Simulation summary

Calculations on a Cl-for-S substitution (ClS) in AgIn₂KS₄ (I-4, #82) (25% Cl) with DFT (PBE) yield a lattice parameter c of 8.364 Å, a mean distance between the dopant and its 3 nearest neighbours of 2.960 Å and a relative change in volume per atom of -5.125 %.
Calculations on the neutral Ca vacancy (VCa) in C15 CaPd₂ (24-atom cell) with DFT (PBE) yield an electronic DOS in a window of about ±0.4 eV centered on the Fermi energy of 0.484 states/eV per atom.
Calculations on CdZnO2 (Pmc21) with SevenNet-l3i5 (machine-learned potential) yield an enthalpy of formation of -1.21 eV/atom.
Calculations on tetragonal BiOCl (P4/nmm) with DFT-LDA yield a theoretical lowest direct band-gap energy E_dir of 2.831 eV. As measured, it has a smallest direct gap of 3.5 eV (298 K, optical absorption).